At the rVV10 level, As substituting for S (site 2 of 4) in SnW2MoS8 in P-6m2 (1 in 24) shows a substitution energy of 1.83 eV. According to SOGGA11, vanadium replacing Sc (13-fold site) in Sc₅P₄O in I4, no. 79 (1/15 substitution) (remark: doubtful: it includes the strain energy of another functional's geometry) has a substitution energy of 2.33 eV. According to r2SCAN, Cd replacing Ag (3-fold site) in Pb₂Ag₅O₆ in P3̄1m, no. 162 (1/10 substitution) has a substitution energy of -0.97 eV. At the LDA level, Pb replacing Sc in AlScY₂O₆ in R3̄, no. 148 (1/4 substitution) (remark: doubtful: it includes the strain energy of another functional's geometry) shows a substitution energy of 8.93 eV. At the HSE06 level, Ge substituting for Al (site 1 of 3) in In3Ga2Al3As8 in Cm (1 in 9) (remark: doubtful: it includes the strain energy of another functional's geometry) shows a substitution energy of 2.13 eV. At the PET-OMat-S+D3(BJ) (machine-learned potential) level, Cu replacing Au in AuLiP₂ in Cc, no. 9 (1/10 substitution) shows a substitution energy of 0.62 eV. According to r2SCAN+SOC, F replacing S in 2H-NbS₂ (1/16 substitution) (remark: doubtful: it includes the strain energy of another functional's geometry) has a substitution energy of -2.40 eV. At the HSE06 level, Zn replacing Pt (site 3 of 4) in In₂Pt₉Mo in P4/mmm, no. 123 (1/18 substitution) (remark: doubtful: it includes the strain energy of another functional's geometry) shows a substitution energy of -0.07 eV. According to PBEsol, Ga replacing Sn in ζ-Sn₃Cu₁₀ in P6₃/m, no. 176 (1/6 substitution) (remark: doubtful) has a substitution energy of -0.32 eV. At the LDA level, Sb replacing Zr in ZrHf₂S₄Se₂ in P1, no. 1 (1/4 substitution) (remark: doubtful: it includes the strain energy of another functional's geometry) shows a substitution energy of 4.43 eV. At the PET-OMAD-S (machine-learned potential) level, Hf replacing Zn in stannite SnZnCu₂S₄ (1/4 substitution) shows a substitution energy of -0.56 eV. According to SevenNet-l3i5 (machine-learned potential), Mn substituting for Pt in PtAuCuIn in I-4m2 (1 in 8) has a substitution energy of 1.12 eV. At the GAM level, Br replacing S (next to 2 Cu and 2 Ge) in Cu₂GeS₃ in Imm2, no. 44 (1/15 substitution) (remark: doubtful: it includes the strain energy of another functional's geometry) shows a substitution energy of 0.51 eV. At the r2SCAN+SOC level, Ge replacing Sb in InCu₄Sb in F4̄3m, no. 216 (1/4 substitution) (remark: doubtful) shows a substitution energy of -0.03 eV. At the HSE06 level, Hf replacing Ti in TiZr₃N in R3̄m, no. 166 (1/7 substitution) shows a substitution energy of 0.00 eV. At the LDA level, Ga replacing W in tetragonal WO₃ in P4/nmm, no. 129 (1/8 substitution) (remark: doubtful: it includes the strain energy of another functional's geometry) shows a substitution energy of 8.21 eV. At the SOGGA11 level, Mg substituting for Ag (5-fold site) in Ag2Cr2O7 in P-1 (1 in 8) (remark: doubtful: it includes the strain energy of another functional's geometry) shows a substitution energy of -4.43 eV. At the PBEsol level, Pd replacing As in enargite Cu₃AsS₄ (1/4 substitution) shows a substitution energy of 0.37 eV. According to SCAN+rVV10, Bi replacing Se (next to 3 Pt) in PtSn₄S₈Se₂ in P3m1, no. 156 (1/6 substitution) (remark: doubtful: it includes the strain energy of another functional's geometry) has a substitution energy of 1.19 eV. At the HSE06 level, Ti replacing Ta (site 3 of 3) in ordered Ta₀.₇₅Nb₀.₂₅Mo in P4/mmm, no. 123 (1/12 substitution) shows a substitution energy of 0.56 eV. At the HSE06 level, Ge substituting for P (site 1 of 2) in In2Al2NP3 in Pmm2 (1 in 12) (remark: doubtful: it includes the strain energy of another functional's geometry) shows a substitution energy of 2.23 eV. At the HSE06 level, F replacing N in AlHf₃N in Cmcm, no. 63 (1/6 substitution) shows a substitution energy of 1.15 eV. At the HSE06 level, Ga replacing Al (site 2 of 2) in Al₃V₁₂Ge in Pmmm, no. 47 (1/6 substitution) (remark: doubtful: the cell isn't fully relaxed) shows a substitution energy of -0.22 eV. At the LDA level, Co substituting for Cr in Sc2CrC2 in C2/m (1 in 6) (remark: doubtful: it includes the strain energy of another functional's geometry) shows a substitution energy of -0.08 eV.